optB88-vdW//r2SCAN+rVV10 run on a-SiO₂ slab with 4.1 surface OH per nm², dicarbonyl(cyclopentadienyl)(ethyl)ruthenium adsorbed on a full inhibitor layer of bis(dimethylamino)dimethylsilane (bound by SiMe2(NMe2)2 + H* → SiC4H12N* + C2H7N; 2.1 per nm²), less one molecule per cell,, simulation cell cross-section 1.45 nm² (remark: not checked against measurements; one patch of a glass that a learned potential made; the reference layer relaxed to a lower form; the slab has a lower form) finished: molecular ΔE_ads (negative for binding) = -1.02 eV
optB88-vdW//r2SCAN+rVV10 run on bare (110) face of tungsten, dimethylbis(methylcyclopentadienyl)hafnium adsorbed on a full inhibitor layer of acetylacetone (enol) (bound by Hacac → C5H7O2* + ½ H2; 2.7 per nm²), less one molecule per cell,, simulation cell cross-section 1.48 nm² (remark: not checked against measurements) finished: molecular ΔE_ads (negative for binding) = -1.22 eV
rev-vdW-DF2//r2SCAN+rVV10 run on amorphous HfO2 with 6.7 OH per nm², Hf(NO3)4 adsorbed on a full inhibitor layer of bis(dimethylamino)dimethylsilane (bound by SiMe2(NMe2)2 + H* → SiC4H12N* + C2H7N; 1.7 per nm²), 1.19 nm² cell (remark: not checked against measurements; one patch of a glass that a learned potential made) finished: molecular ΔE_ads (negative for binding) = -0.46 eV
r2SCAN+rVV10 run on bare (111) face of copper, HfCl4 adsorbed on a full inhibitor layer of 1-hexene (bound by BuCHCH2 → C6H11* + ½ H2; 2.7 per nm²), simulation cell cross-section 1.48 nm² (remark: not checked against measurements) finished: molecular ΔE_ads (negative for binding) = -0.63 eV
rev-vdW-DF2//r2SCAN+rVV10 run on bare (0001) face of ruthenium, tris(tert-butoxy)(hydroxy)silane adsorbed on a full inhibitor layer of aniline (bound by aniline → C6H6N* + ½ H2; 1.9 per nm²), less one molecule per cell,, simulation cell cross-section 1.57 nm² (remark: not checked against measurements) finished: molecular ΔE_ads (negative for binding) = -1.51 eV
optB88-vdW//r2SCAN+rVV10 run on bare TiN(100), tricarbonyl(trimethylenemethane)ruthenium adsorbed on a full inhibitor layer of octylphosphonic acid (bound by OctPO3H2 → PC8H18O3* + ½ H2; 5.0 per nm²), less one molecule per cell,, 1.78 nm² cell (remark: not checked against measurements; its electronic state is in doubt) finished: molecular ΔE_ads (negative for binding) = -0.67 eV
r2SCAN+rVV10 run on amorphous Si₃N₄ with 4.3 NH₂ and 4.3 NH per 100 Å² of surface, HfCl4 adsorbed on a full inhibitor layer of octylphosphonic acid (bound by OctPO3H2 + NH2* → PC8H18O3* + NH3; 4.3 per nm²), simulation cell cross-section 1.16 nm² (remark: not checked against measurements; one patch of a glass that a learned potential made; the slab has a lower form) finished: molecular ΔE_ads (negative for binding) = -0.44 eV
optB88-vdW//r2SCAN+rVV10 run on unpassivated a-Al₂O₃ slab without adsorbates, bis(ethylbenzene)molybdenum adsorbed, simulation cell cross-section 1.11 nm² (remark: not checked against measurements; crowded by its periodic images; includes a rearrangement of the surface; one patch of a glass that a learned potential made) finished: molecular ΔE_ads (negative for binding) = -2.00 eV
optB88-vdW//r2SCAN+rVV10 run on bare Co(0001), MoCl5 adsorbed on a full inhibitor layer of butanethiol (bound by BuSH → C4H9S* + ½ H2; 6.1 per nm²), 1.47 nm² cell (remark: not checked against measurements; the adsorbed precursor is ionized, so this holds only at about one per cell) finished: molecular ΔE_ads (negative for binding) = -1.20 eV
r2SCAN+rVV10 run on bare cubic TaN(100), distorted, dichlorobis(cyclopentadienyl)hafnium adsorbed, 1.54 nm² cell (remark: not checked against measurements; a structure isn't fully relaxed; its electronic state is in doubt; the ideal slab's distortion is peculiar to this cell) finished: molecular ΔE_ads (negative for binding) = -2.71 eV
rev-vdW-DF2//r2SCAN+rVV10 run on bare Mo(110), H2 adsorbed on a full inhibitor layer of benzenethiol (bound by PhSH → C6H5S* + ½ H2; 2.0 per nm²), 1.54 nm² cell (remark: r2SCAN+rVV10 missed its lab check on layers' densities and losses; includes a rearrangement of the surface) finished: molecular ΔE_ads (negative for binding) = -0.21 eV
r2SCAN+rVV10 run on pristine Si–Co–Si trilayer-terminated CoSi₂(111), MoO2Cl2 adsorbed on a full inhibitor layer of aniline (bound by aniline → C6H6N* + H*; 3.6 per nm²), less one molecule per cell,, simulation cell cross-section 1.10 nm² (remark: not checked against measurements; includes a rearrangement of the surface) finished: molecular ΔE_ads (negative for binding) = -2.93 eV